DFT results

Task: estimate the ωB97X-D3(BJ) result for the transition state for gas-phase ligand exchange between In(C2H5)F2 and Zn(C2H5)2 to give In(C2H5)2F and Zn(C2H5)F (via the spin-singlet route).
Answer: imaginary frequency ν‡ (absolute value) 90 cm⁻¹, d(In–C) of the additional bond between the reactants 2.70 Å, bond order (Mayer) of the additional In···C bonding interaction between the reactants 0.19, d(F–Zn) of the additional bond between the reactants 2.43 Å, bond order (Mayer) of the additional F···Zn bonding interaction between the reactants 0.12 and net charge of the first reactant fragment from Hirshfeld population analysis 0.00 e

Task: estimate the r²SCAN+rVV10 on r²SCAN geometries result for one extra Sc atom in 7% F fluorosilicate glass (SiOF) (EF halfway between the valence and conduction band edges) (remark: not checked against measurements; the glass is a bond-switching model).
Answer: stable charge state q 1 e

Task: estimate the HSE06 result for a substitutional titanium impurity at the silicon site neighboring a substitutional carbon impurity at the silicon site in beta-silicon nitride (charge -1, spin 1/2, about Cs symmetry, nucleus: Si with 4 N at 1.71 to 1.73 Å, 3.15 Å from the atom with the most spin).
Answer: Voronoi spin population of the atom 0.004 electrons, integrated s spin density inside the atomic PAW sphere 0.001 electrons, PAW-sphere p spin population of the atom 0.002 electrons and d-orbital spin population in the atom's PAW sphere 0.001 electrons

Task: estimate the r²SCAN molecular dynamics result for the recoil ejection of SiF from the surface of Si(111):Cl (1 Cl per top Si) after Cl → F exchange at 5.2 sites/nm² (single 7.684 eV recoil event, entire SiF fragment knocked perpendicularly away from the surface, initially held by 3 Si–Si bonds with its Si atom 2.06 Å lower than the highest atom, lateral cell area 1.15 nm², 0 K).
Answer: restoring force on SiF at 9.41 fs 3.32 eV/Å, restoring force on SiF at 19.96 fs 4.58 eV/Å, restoring force on SiF at 33.5 fs 2.19 eV/Å, restoring force on SiF at 49.78 fs 0.73 eV/Å, restoring force on SiF at 67.86 fs 0.83 eV/Å and restoring force on SiF at 90.69 fs 0.49 eV/Å

Q: What does r²SCAN give for Co diffusion in bulk Rh (remark: this method missed its lab check)?
A: The energy barrier for migration of the pair formed by Co on a Rh site and a Rh vacancy is 1.65 eV.

Task: estimate the LDA on r²SCAN+rVV10 geometries result for an orthorhombic (Pca2_1) Hf0.5Zr0.5O2(001) ferroelectric capacitor with W(110) electrodes at zero bias (8 cation planes thick, ordered alloy, bcc W strained to fit the film, single domain, polarization counted from cubic fluorite, with Ge in place of all the outermost cations at its top interface) (remark: not checked against measurements; an interface reacted; such voltages were far off in lab checks, mostly with the wrong sign).
Answer: built-in potential Vbi (n-type Schottky barrier at the top electrode minus that at the bottom, at D = 0) 0.35 V

Q: What does LAK on r²SCAN geometries give for an O atom (bonded to 2 In and 2 Zn at 2.01 to 2.23 Å) in amorphous In-Ga-Zn oxide (In:Ga:Zn = 5:1:3) (defect-free, quenched sample 5) (remark: such values missed their lab check; a learned potential made the glass)?
A: The oxygen-17 quadrupolar coupling C_Q is 2.72 MHz.

Task: estimate the PBEsol result for tetragonal (P42/nmc) Hf0.5Zr0.5O2 co-doped with 6.25 at.% Sc and 3.12 at.% W (cation basis) (fully relaxed, single Zr15Hf14Sc2WO64 SQS) (remark: the same calculation in r2SCAN+rVV10 missed its lab check).
Answer: relative energy with respect to the ferroelectric Pca2_1 phase 43.1 meV per formula unit

Q: What does HSE06 give for a substitutional manganese impurity at the aluminum site in rhombohedral lanthanum aluminate (lowest-energy configuration for each charge state) (remark: rough, as the host's stress is far from linear; not checked against measurements)?
A: The ∂(ε(+1/0) − E_VBM)/∂P is 33 meV/GPa and the pressure coefficient of the energy separation from the (+1/0) level up to the CBM is -42 meV/GPa.

Task: estimate the r²SCAN result for an H atom (neighbours Zn at 1.65 Å (which has 3 O), Ga at 1.77 Å (4 O); nearest O at 2.52 and 2.54 Å) at an O vacancy with one H 3.5 Å away (charge 0; as H on metal; the missing O was bonded to 1 Ga and 3 Zn; the metals nearest to the vacant site are Zn at 1.6 Å, Zn at 2.0 Å, Zn at 2.0 Å, Zn at 2.2 Å and Zn at 3.2 Å) in amorphous mixed oxide of indium, gallium and zinc in the atomic proportions 2:1:3 (remark: not checked against measurements; a learned potential made the glass; this form is never the stable one in HSE06).
Answer: isotropic hyperfine coupling a_iso(¹H) 2.5 MHz, principal hyperfine parameter Aii of ¹H (smallest in magnitude) 1.5 MHz, middle eigenvalue of the ¹H hyperfine matrix (ordered by magnitude) 1.7 MHz and principal ¹H hyperfine coupling constant of greatest magnitude 4.1 MHz

Task: estimate the r²SCAN+rVV10 result for a bilayer of GaSe-type Ga2SSe (Se-Ga-Ga-S from the bottom) on SnS2 with its upper layer shifted 5/12 of the cell's long diagonal from AbC CbbC stacking (letters read from the bottom, capitals for anions, all layers strained to one lattice, AbC AccA stacking at 1/3) (remark: not checked against measurements).
Answer: energy relative to AbC AccA stacking 8.74 meV per unit cell, interlayer separation measured between the facing planes of atoms 3.256 Å and potential step ΔV (upper minus lower vacuum) -158.0 mV

Q: What does r²SCAN ΔSCF on r²SCAN+rVV10 geometries give for a Si atom (bonded to H, and to 3 W of the surface) of intact adsorbed SiH4 on bare W(110) slab (surface coverage 0.88 nm⁻²) (remark: its lab check passed, but had no case like this; partly dissociated, with a bond stretched by over 18%; at best metastable, as a reacted form is lower)?
A: The Si 2p3/2 core-level binding energy relative to EF (calibrated against one experimental peak) is 100.18 eV.

Q: What does r²SCAN give for interstitial O near the interface of HfO2 on GaN(0001) (0.3 Å into the GaN from interface 1, the Ga face, (0001), of GaN against HfO2, bonded to 1 Ga + 1 N at charge 0, bonded to 1 Ga + 2 Hf at charge -2, Fermi level at the VBM of GaN, against O2 molecules) (remark: one site in one model; not checked against measurements)?
A: The defect formation energy in charge state 0 is 0.42 eV.

Q: What does harmonic transition-state theory on r²SCAN+rVV10//rev-vdW-DF2 give for the reaction SiH3CH3* → SiH2CH3* + H* on Co/Si-terminated CoSi(100) precovered with 3.4 CO per nm² (1.17 nm² cell) (remark: the same calculation in rev-vdW-DF2 missed its lab check on clean surfaces' barriers; the slab's lower magnetic state isn't used)?
A: The log10(k1/s⁻¹), forward step, T = 200 °C is 11.0, the log10(k1/s⁻¹), forward step, T = 300 °C is 11.4, the log10(k1/s⁻¹), forward step, T = 400 °C is 11.7, the base-10 logarithm of the per-site reverse rate constant in s⁻¹ at 300 °C and unit coverages is 9.5 and the decadic logarithm of the reactive sticking coefficient at 300 °C in the absence of blocking by the layer is 0.0.

Task: estimate the r²SCAN-D4//ωB97X-D3(BJ) result for the gas-phase adduct of W(NH2)2Br3 with NH3 preceding protonolysis to W(NH2)3Br2 and HBr (spin-1/2 state) (remark: not checked against measurements; strong spin-orbit coupling is left out).
Answer: H − H(separated reactants) at 298 K -93.1 kJ/mol

Task: estimate the r²SCAN+rVV10 result for Sc-doped BaTiO3 perovskite with 1 Sc on Ti sites and 1 interstitial hydrogen per 8 f.u. (relaxed to zero stress, lowest-energy configuration sampled, SG P1) (remark: not checked against measurements).
Answer: effective CN of Ti atoms 5, maximum Ti displacement from the ideal position 0.24 Å, ⟨Sc–X⟩ bond length 2.121 Å, minimum first-shell bond length R_min of Sc 2.097 Å, effective CN of Sc atoms 6 and maximum Sc displacement from the ideal position 0.07 Å